Simulation summary

* ZnO, Mn incorporated on the Zn sublattice, charge +1, spin 2, about Cs symmetry, nucleus: Zn with 4 O at 1.95 to 2.02 Å, 3.26 Å from the atom with the most spin, mean of 2 alike: HSE06 hybrid DFT quadrupole coupling eQVzz/h of ⁶⁷Zn 10.5 MHz, field-gradient asymmetry η 0.25, net spin on the atom (in its Voronoi cell) 0.005 electrons, net s spin on the atom (in its PAW sphere) 0.002 electrons, net p spin on the atom (in its PAW sphere) 0.002 electrons, net d spin on the atom (in its PAW sphere) 0.001 electrons
* InGaZnO4 (P2/m), Rh on Ga's site, Ga and Zn ordered in rows, charge +1, spin 1/2, about Cs symmetry, nucleus: Zn with 4 O at 1.96 to 2.06 Å, 3.42 Å from the atom with the most spin, mean of 2 alike: r2SCAN on HSE06 geometries quadrupole coupling eQVzz/h of ⁶⁷Zn 18.0 MHz, net spin on the atom (in its Voronoi cell) 0.009 electrons